Simulation summary

Al3Hf2Ru (space group P63/mmc) was studied in Meep, on r²SCAN, where its photomask dense-line image contrast equals 96.2 % and its two-pitch best-focus delta of the mask equals 5.4 nm.

Within DFT (r2SCAN), a (111)-oriented BMoTi surface (space group Cmcm) is found to have a specific surface energy of 2.89 J m⁻².

Within DFT (r2SCAN), Co4LaTh (space group R3m) is found to have a density ρ of 10.21 g/cm^3, a formation energy ΔE_cp relative to the most competing phases of 107 meV atom⁻¹, an energy of cohesion of 4.78 eV/atom and a density of states at the Fermi level of 0.52 per eV per atom.

Hf5N5Sc (space group C2/m) was studied in DFT (r2SCAN), where its density ρ equals 12.14 g/cm^3, its formation energy ΔE_cp relative to the most competing phases equals 31 meV atom⁻¹, its energy of cohesion equals 7.30 eV/atom and its density of states at the Fermi level equals 0.34 per eV per atom.